| compound | space group | system | functional | remark | E_surf [J/m2] |
|---|---|---|---|---|---|
| Ge4MoV (010) | P21/m | 6.9 Å slab | r²SCAN | doubtful: it includes the strain energy of another functional's geometry | 1.73 |
| zinc-blende FeN | F-43m | (110) surface, 10.5 Å film | PET-OMat-S (machine-learned potential) | - | 1.36 |
| ordered Ga0.5Al0.5N (11-20) | P3m1 | 6.3 Å slab | GGA-PBEsol | - | 2.10 |
| AuPb4Rh (100) | I422 | 14.2 Å slab | GGA-PBEsol | doubtful: it includes the strain energy of another functional's geometry | 0.54 |
| CrN2Ti (110) | P4/mmm | 6.3 Å slab | PET-OMat-S (machine-learned potential) | - | 0.92 |
| wurtzite magnesium telluride (10-10) | P63mc | 15.8 Å slab | MACE-MPA-0 (machine-learned potential) | - | 0.29 |
| L12 Pt3Zn (111) | - | 8.9 Å slab | PW91 | doubtful: it includes the strain energy of another functional's geometry | 1.28 |
| PtZnZr2 (110) | P4mm | 9.5 Å slab | GGA-PBE | doubtful: it includes the strain energy of another functional's geometry | 1.35 |
| Ta2VSi6 | C222 | (001) surface, 13.0 Å film | GGA-PBEsol | - | 2.58 |
| GeCSi4 | P-1 | (110) surface, 9.2 Å film | WC | doubtful: it includes the strain energy of another functional's geometry | 1.88 |
| HgPb4Pt (100) | I422 | 15.1 Å slab | revPBE | doubtful: it includes the strain energy of another functional's geometry | 0.27 |
| beta-tin nitride (0001) | - | 5.2 Å slab | PET-OMat-S (machine-learned potential) | - | 1.54 |